## C2CrHf4N3 [I4mm]
HSEsol results
remark: not the ground state
net moment: 0.27 μB/atom

## VPtGa [Cmcm], -4.5% uniaxial strain along [010], other dimensions held
PBEsol results
net moment: 0.00 μB/atom

## Al2DyIr [Cmcm]
PBEsol results
remark: not the ground state
net moment: 1.21 μB/atom

## CoIr2PdSi2 [P3m1], ε_biax = -3% in the (0001) plane, all other strains zero
SOGGA results
net moment: 0.10 μB/atom

## NpSn3 [P4/mmm]
MGGAC results
net moment: 0.00 μB/atom

## ClPrSe [P4/nmm]
PBEsol+D3(BJ) results
net moment: 0.67 μB/atom

## AgNi2IO6 [R3], -1% biaxial strain in the (0001) plane
GAM results
remark: not the ground state
net moment: 0.18 μB/atom

## trirutile O6Ta2V, +1% isotropic strain within the (100) plane
r2SCANh results
remark: not the ground state
net moment: 0.33 μB/atom

## FrCrTe2 [R-3m]
r2SCAN results
net moment: 0.75 μB/atom

## Cu2MnPt [P4/mmm], pressurized to 7.5 GPa
mTASK results
net moment: 1.18 μB/atom

## Ag2CuO4Si [I-4]
SCAN results
net moment: 0.12 μB/atom

## Mn2RhSe4 [C2/m], 120° spin spiral
PBEsol results
net moment: 0.00 μB/atom